First-principles data

r²SCAN gives Ca2 In3 La1 (Cmmm) a density of electronic states at ε<sub>F</sub> of 0.43 per eV per atom.
r²SCAN predicts that Rh3Ir (I4/mmm) has a density of electronic states at ε<sub>F</sub> of 1.10 per eV per atom.
r²SCAN gives La3Mg2Zn7 (R-3m) a density of electronic states at ε<sub>F</sub> of 0.68 per eV per atom.
r²SCAN predicts that Cu1 Pd3 Ti2 (P4mm) has a density of electronic states at ε<sub>F</sub> of 0.36 per eV per atom.
r²SCAN+rVV10 predicts that Bi2 Co1 La5 (Pbam) has a density of electronic states at ε<sub>F</sub> of 0.69 per eV per atom.
r²SCAN gives Eu2BN2Cl (R-3m) a density of electronic states at ε<sub>F</sub> of 0.043 per eV per atom.
r²SCAN gives Y3ScGa2 (Ibam) a density of electronic states at ε<sub>F</sub> of 0.51 per eV per atom.
r²SCAN predicts that Co2 Ga4 Ru1 Y1 (R-3m) has a density of electronic states at ε<sub>F</sub> of 0.41 per eV per atom.
r²SCAN gives Pd1 Sr1 Zn4 (Pmma) a density of electronic states at ε<sub>F</sub> of 0.42 per eV per atom.
r²SCAN predicts that Sr2Au6Zn3 (R-3c) has a density of electronic states at ε<sub>F</sub> of 0.33 per eV per atom.
r²SCAN predicts that Pt10 Sr1 Y1 (Pmmm) has a density of electronic states at ε<sub>F</sub> of 0.65 per eV per atom.
r²SCAN gives Ir3 Si2 Y1 (P6/mmm) a density of electronic states at ε<sub>F</sub> of 0.30 per eV per atom.
r²SCAN gives Ni4 Pd2 V1 (P1) a density of electronic states at ε<sub>F</sub> of 1.01 per eV per atom.
r²SCAN predicts that Hf1 Mg14 Zn1 (Amm2) has a density of electronic states at ε<sub>F</sub> of 0.40 per eV per atom.
r²SCAN gives Co9 Mo1 V2 (R3m) a density of electronic states at ε<sub>F</sub> of 0.64 per eV per atom.
r²SCAN gives Nb1 Zn6 Zr2 (P6/mmm) a density of electronic states at ε<sub>F</sub> of 0.70 per eV per atom.
r²SCAN predicts that In4 Mg1 Rh1 (I4/mcm) has a density of electronic states at ε<sub>F</sub> of 0.43 per eV per atom.
r²SCAN gives Pd2 Sn1 (P6<sub>3</sub>/mmc) a density of electronic states at ε<sub>F</sub> of 0.42 per eV per atom.
r²SCAN predicts that Ca3 Co4 Sn4 (I-43m) has a density of electronic states at ε<sub>F</sub> of 0.78 per eV per atom.
r²SCAN predicts that Ba1 Fe1 Mo1 P2 (I-4m2) has a density of electronic states at ε<sub>F</sub> of 0.37 per eV per atom.
r²SCAN gives Fe4 Ta1 (I4/m) a density of electronic states at ε<sub>F</sub> of 0.58 per eV per atom.
r²SCAN predicts that P1 Sb1 Ti2 (P6<sub>3</sub>/mmc) has a density of electronic states at ε<sub>F</sub> of 0.35 per eV per atom.
r²SCAN+rVV10 gives Pt1 Ta1 Te5 (Cmcm) a density of electronic states at ε<sub>F</sub> of 0.20 per eV per atom.
r²SCAN+rVV10 gives Ba1 Cs2 Sb2 Tl1 (Pmc2<sub>1</sub>) a density of electronic states at ε<sub>F</sub> of 0.21 per eV per atom.